Calculated properties

[PBE0-D3(BJ)] gas-phase reaction [NbI5]2 → 2 NbI5 (remark: not checked against measurements): dissociation enthalpy at 298 K = 74.3 kJ/mol, reaction entropy at 298 K and 1 bar = 205 J/(mol K)
[ωB97M(2)//PBE0-D3(BJ)] gas-phase reaction [GaPh3]2 → 2 GaPh3 (remark: not checked against measurements; the dimer is a loose pair): dissociation enthalpy at 298 K = 66.1 kJ/mol
[PBE0-D3(BJ)] gas-phase reaction [Y(SiH3)3]2 → 2 Y(SiH3)3 (remark: not checked against measurements): dissociation enthalpy at 298 K = 374.3 kJ/mol, reaction entropy at 298 K and 1 bar = 280 J/(mol K)
[PBE0-D3(BJ)] the gas-phase reaction [GaMe]2 → 2 GaMe: dissociation enthalpy at 298 K = 39.4 kJ/mol, reaction entropy at 298 K and 1 bar = 122 J/(mol K)
[CCSD(T)//PBE0-D3(BJ)] the gas-phase reaction [AlMe2Cl]2 → 2 AlMe2Cl: dissociation enthalpy at 298 K = 127.2 kJ/mol
[CCSD(T)//PBE0-D3(BJ)] gas-phase reaction [BMe2(NEt2)]2 → 2 BMe2(NEt2) (remark: not checked against measurements): dissociation enthalpy at 298 K = 26.6 kJ/mol
[CCSD(T)//PBE0-D3(BJ)] gas-phase reaction [Mg(OH)2]2 → 2 Mg(OH)2 (remark: not checked against measurements): dissociation enthalpy at 298 K = 291.8 kJ/mol
[r2SCAN-D4//PBE0-D3(BJ)] the gas-phase reaction [CuMe]2 → 2 CuMe (remark: not checked against measurements): dissociation enthalpy at 298 K = 126.5 kJ/mol
[r2SCAN+rVV10//PBE0-D3(BJ)] gas-phase reaction Ru2F10 → 2 RuF5 (remark: not checked against measurements; a ground state's spin is unsure): dissociation enthalpy at 298 K = 204.0 kJ/mol
[r2SCAN+rVV10//PBE0-D3(BJ)] gas-phase reaction Mo2O4Br4 → 2 MoO2Br2 (remark: not checked against measurements): dissociation enthalpy at 298 K = 26.0 kJ/mol
[r2SCAN-D4//PBE0-D3(BJ)] the gas-phase reaction [Li(NH2)]2 → 2 Li(NH2) (remark: not checked against measurements): dissociation enthalpy at 298 K = 252.1 kJ/mol
[PBE0-D3(BJ)] gas-phase reaction [Al(OiPr)3]2 → 2 Al(OiPr)3 (remark: not checked against measurements): dissociation enthalpy at 298 K = 286.7 kJ/mol, reaction entropy at 298 K and 1 bar = 214 J/(mol K)
[ωB97M(2)//PBE0-D3(BJ)] gas-phase reaction [ZnCl(OH)]2 → 2 ZnCl(OH) (remark: not checked against measurements): dissociation enthalpy at 298 K = 171.8 kJ/mol
[ωB97M(2)//PBE0-D3(BJ)] the gas-phase reaction [TiI4]2 → 2 TiI4 (remark: not checked against measurements; the dimer is a loose pair): dissociation enthalpy at 298 K = 21.9 kJ/mol
[r2SCAN-D4//PBE0-D3(BJ)] gas-phase reaction [SnCl2]2 → 2 SnCl2: dissociation enthalpy at 298 K = 109.3 kJ/mol
[ωB97M(2)//PBE0-D3(BJ)] gas-phase reaction Al2H2(CH3)4 → 2 AlH(CH3)2 (remark: not checked against measurements): dissociation enthalpy at 298 K = 141.3 kJ/mol